DFT results

| compound | space group | method | result |
|---|---|---|---|
| Sr$_4$InAl | P-1, #2 | r2SCAN | shortest Al–Al distance 2.63 Å; closest Sr–Al contact distance 3.39 Å; closest Sr–In contact distance 3.48 Å |
| Ca2Y3Pt4 | P21/c | r2SCAN | shortest Pt–Pt distance 2.81 Å; closest Y–Pt contact distance 2.82 Å; closest Ca–Pt contact distance 3.04 Å |
| CaLaMnCrO6 | Pc | r2SCAN+U | closest Mn–O contact distance 1.90 Å; closest Cr–O contact distance 1.97 Å; closest Ca–O contact distance 2.37 Å; closest La–O contact distance 2.41 Å |
| Na$_2$NpF$_8$ | I4/mmm, #139 | r2SCAN+U | closest Np–F contact distance 2.11 Å; closest Na–F contact distance 2.39 Å |
| Ca$_3$Rh$_4$P$_4$ | I-43m, #217 | r2SCAN | closest Rh–P contact distance 2.22 Å; closest Ca–P contact distance 3.00 Å |
| Zr5FeBi2 | Pbam | r2SCAN | closest Zr–Fe contact distance 2.39 Å; closest Zr–Bi contact distance 3.00 Å |
| Fr3PaTe4 | Cmmm | r2SCAN+rVV10 | closest Pa–Te contact distance 2.91 Å; closest Fr–Te contact distance 3.71 Å |
| Rb2AsF6 | Fm-3m | r2SCAN | closest As–F contact distance 1.89 Å; closest Rb–F contact distance 3.05 Å |
| LaTiPO | P4/nmm, #129 | r2SCAN | closest La–O contact distance 2.38 Å; closest Ti–P contact distance 2.47 Å |
| Co$_6$GeSi | P4/mmm, #123 | r2SCAN | shortest Co–Co distance 2.40 Å; closest Co–Si contact distance 2.40 Å; closest Co–Ge contact distance 2.45 Å |
| Au$_2$Si | C2/m, #12 | r2SCAN | closest Au–Si contact distance 2.45 Å |
| Ba$_4$AuO | P2$_1$/m, #11 | r2SCAN | closest Ba–O contact distance 2.49 Å; closest Ba–Au contact distance 3.31 Å |
| Y$_2$MgCu$_3$Ga$_4$ | P-4m2, #115 | r2SCAN | closest Cu–Ga contact distance 2.36 Å; closest Mg–Ga contact distance 2.61 Å; closest Y–Cu contact distance 3.09 Å |
| RhPt6Zn | P4/mmm | r2SCAN | shortest Pt–Pt distance 2.75 Å; closest Pt–Zn contact distance 2.75 Å; closest Rh–Pt contact distance 2.76 Å |
| Ce6S5Cl | C2/m | r2SCAN | closest Ce–S contact distance 2.82 Å; closest Ce–Cl contact distance 2.97 Å |
| ZnNiGeO$_4$ | Cmcm, #63 | r2SCAN+U | closest Ge–O contact distance 1.74 Å; closest Zn–O contact distance 1.90 Å; closest Ni–O contact distance 2.04 Å |